PBEsol predicts that B2 AlIr (under biaxial strain of -1.5% in the (001) plane, other dimensions fixed) has a resistivity times mean free path, ρλ (along c) of 19.26 10⁻¹⁶ Ω m², an energy relative to the unstrained cell of 10.85 meV/atom and a mean in-plane stress, positive in tension of -8.904 GPa.